FeVOF₅ (space group P2₁, no. 4) by DFT (PBE) => largest atomic moment 3.67 μB, magnetisation 0.41 T, size of the spin polarisation at Fermi level 100 %, lead of parallel spins over the best other order 44 meV per magnetic atom
Cu₅Pd₂O₈ (space group Immm, no. 71) by DFT (r2SCAN) => largest atomic moment 0.64 μB, magnetisation 0.06 T, size of the spin polarisation at Fermi level 85 %, lead of parallel spins over the best other order -23 meV per magnetic atom
K₃Mn₂P₂F (space group P4/nmm, no. 129) by DFT (r2SCAN) => largest atomic moment 3.98 μB, magnetisation 0.00 T, lead of parallel spins over the best other order -405 meV per magnetic atom
Mn2FeTaO6 (space group R3) by r2SCAN+U => largest atomic moment 4.15 μB, magnetisation 0.51 T, lead of parallel spins over the best other order -114 meV per magnetic atom
EuClF (europium(II) chloride fluoride) (space group P4/nmm, no. 129) by r2SCAN+rVV10 (remark: the magnetic order is undecided) => largest atomic moment 6.76 μB, magnetisation 1.43 T, lead of parallel spins over the best other order 0.0 meV per magnetic atom
Ca₂MoO₄ (space group C2/m, no. 12) by DFT (r2SCAN) => largest atomic moment 1.08 μB, magnetisation 0.00 T, lead of parallel spins over the best other order -3 meV per magnetic atom
CsUSe3 (space group Pm-3m) by r2SCAN+rVV10 => largest atomic moment 1.34 μB, magnetisation 0.00 T
CrAlGe (space group Fdd2, no. 43) by DFT (PBE) => largest atomic moment 1.04 μB, magnetisation 0.27 T, size of the spin polarisation at Fermi level 34 %, lead of parallel spins over the best other order 33 meV per magnetic atom [observed: CrAlGe (TiSi2 type, orthorhombic, Fddd): saturation moment per atom = 0.138 μB (5 K, Arrott plot)]